Calculated properties

(110)-oriented monoclinic Sc-Ag-Zn compound ScAg8Zn2 surface (C2/m), thickness t = 4.0 Å | optPBE-vdW (remark: doubtful: it includes the strain energy of another functional's geometry) | γ_surf: 1.1 J m-2
orthorhombic Ca-Mg-Au-Al compound Ca2MgAu3Al4 (C222), Ge(Al) (site 3 of 3), on 1 of 12 sublattice sites | BEEF-vdW (remark: doubtful: it includes the strain energy of another functional's geometry) | substitution energy E_sub: -0.3 eV
(11-20)-oriented hexagonal titanium niobium nitride TiNb2N3 surface (P-6m2), thickness t = 8.7 Å | BEEF-vdW | mean density of states in a window of roughly ±0.2 eV centred on E_F: 0.592 states/eV per atom
(110)-oriented tetragonal ordered NiGa0.8Al0.2 surface (P4/mmm), thickness t = 6.1 Å | DFT (LDA) | mean density of states in a window of roughly ±0.2 eV centred on E_F: 0.602 states/eV per atom
(110)-oriented tetragonal Mg-Pd-Bi compound Mg2PdBi surface (P4/mmm), thickness t = 4.6 Å | DFT (PBEsol) | workfunction: 3.9 eV
TaWN2 (Cmc21) | hybrid DFT (HSE06) | mean density of states in a window of roughly ±0.4 eV centred on E_F: 0.348 states/eV per atom
monoclinic Sn3Ge3Se5Te (Cm) | DFT (PBEsol) | calculated E_LUMO − E_HOMO: 0.137 eV
triclinic ordered HgS0.1Se0.1Te0.8 (P1), Sb(Te) (site 7 of 8), on 1 of 16 sublattice sites | DFT (PBEsol) (remark: doubtful: the moment doesn't fit the electron count, so bands are partly filled on this k-mesh) | net spin magnetisation per cell: 0.542 μ_B | maximum local spin moment: 0.071 μ_B
rhombohedral gold tin antimonide AuSn2Sb (R3m) | MACE-MPA-0 (machine-learned potential) | modulus of rigidity (Hill average): 11.46 GPa | Young's modulus (Voigt–Reuss–Hill average): 31.92 GPa | C11: 62.00 GPa | C12: 39.35 GPa | C13: 45.37 GPa | C33: 63.45 GPa
tetragonal CoLaBC (P4/nmm), B(C)[0], 32-atom supercell, elemental reference states | PET-OMat-S (machine-learned potential) | energy of formation: -0.3 eV
ZrPdIn2 (Cmcm), (010) surface, 10.4 Å film | DFT (LDA) (remark: doubtful: it includes the strain energy of another functional's geometry) | γ_surf: 1.3 J m-2
(10-10)-oriented rhombohedral lithium thallium titanium chloride LiTl2TiCl6 surface (R-3), thickness t = 4.0 Å | DFT (PBEsol) | maximum local spin moment: 0.783 μ_B